formula & system & method & remark & ruthenium 3d5/2 electron binding energy below the Fermi level after calibration against a single experimental peak [eV] & ruthenium 3d5/2 core-electron binding energy shift (ΔCEBE) from the same level in the substrate [eV] \\
\hline
ruthenium (0001) bearing a complete H adlayer in the fcc positions & surface Ru atom (bonded to 4 H and 9 Ru; 0.1 Å above the adsorbate-free surface's top heavy atom) beside intact adsorbed O3, adsorbate coverage of 0.99 per nm² & PBEsol ΔSCF on r2SCAN+rVV10 geometries & at best metastable, as a reacted form is lower; a bond of the surface opens & 279.92 & -0.07 \\